* Si4O5N2/Si(001), Si dangling bond (backed by two N and one O) with B in place of the Si (charge 0; 4.0 Å into the amorphous Si4O5N2 from the interface; nearest its centre are B at 0.0 Å, O at 1.4 Å and N at 1.5 Å) in a stack: PBEsol on HSE06 geometries (remark: atoms' shifts narrowly missed their lab check; one small model of the interface) defect-induced initial-state Si 2p core-level shift for one atom 3.1 Å from the defect center 0.18 eV, defect-induced initial-state N 1s core-level shift for one atom 3.2 Å from the defect center 0.04 eV, defect-induced initial-state O 1s core-level shift for one atom 3.4 Å from the defect center -0.01 eV, change in O 1s binding energy on introducing the defect (initial-state model, single atom, lower in value of 2 kinds of site 3.7 Å from the defect centre) -0.01 eV, defect-induced O 1s XPS binding energy shift in the initial-state approximation for the one atom of the higher-valued of 2 types located 3.7 Å from the center of the defect 0.05 eV, defect-induced N 1s XPS binding energy shift in the initial-state approximation, averaged over 2 atoms located 3.8 Å from the center of the defect 0.03 eV
* SiO2/Si(111), Si dangling bond (backed by three Si, a centre of the Pb family) (charge -1; 0.7 Å into the Si from the interface; nearest its centre are Si at 0.0 Å, Si at 2.3 Å and Si at 2.3 Å) in a stack: PBEsol on HSE06 geometries (remark: atoms' shifts narrowly missed their lab check; one small model of the interface) defect-induced Si 2p XPS binding energy shift in the initial-state approximation, averaged over 2 atoms located 3.7 Å from the center of the defect -0.40 eV, defect-induced initial-state O 1s core-level shift for one atom 3.8 Å from the defect center -0.39 eV, defect-induced Si 2p XPS binding energy shift in the initial-state approximation, averaged over 2 atoms located 3.8 Å from the center of the defect -0.36 eV, defect-induced Si 2p XPS binding energy shift in the initial-state approximation, averaged over 2 atoms located 3.9 Å from the center of the defect -0.36 eV, defect-induced initial-state O 1s core-level shift for one atom 3.9 Å from the defect center -0.33 eV, defect-induced Si 2p XPS binding energy shift in the initial-state approximation, averaged over 2 atoms located 4.0 Å from the center of the defect -0.40 eV
* SiO2 on 4H-SiC(1-100), Si dangling bond (backed by three C) (charge +1; 0.6 Å into the 4H-SiC from the interface; nearest its centre are Si at 0.0 Å, O at 1.8 Å and C at 1.8 Å) in a stack: PBEsol on HSE06 geometries (remark: atoms' shifts narrowly missed their lab check; one small model of the interface) defect-induced initial-state Si 2p core-level shift for one atom 0.0 Å from the defect center 1.90 eV, defect-induced initial-state O 1s core-level shift for one atom 1.8 Å from the defect center 2.81 eV, mean initial-state C 1s core-electron binding energy shift (ΔCEBE) induced by the defect on 2 atoms lying 1.8 Å from its centre, the lower in value of 2 classes at that radius 0.88 eV, defect-induced C 1s XPS binding energy shift in the initial-state approximation for the one atom of the higher-valued of 2 types located 1.8 Å from the center of the defect 0.97 eV, defect-induced Si 2p XPS binding energy shift in the initial-state approximation, averaged over 2 atoms located 2.8 Å from the center of the defect 0.64 eV, defect-induced initial-state Si 2p core-level shift for one atom 3.0 Å from the defect center 0.60 eV